Computed values

r²SCAN gives substitutional Sr on the Hf site adjacent to the H interstitial in HfO2 (Pca21, no. 29) a pair binding energy ((Sr_Hf–H_i)⁻¹ from Sr_Hf⁻² + H_i⁺¹, positive means attraction) of 0.48 eV and a pair binding energy ((Sr_Hf–H_i)⁻³ from Sr_Hf⁻² + H_i⁻¹, positive means attraction) of 0.38 eV.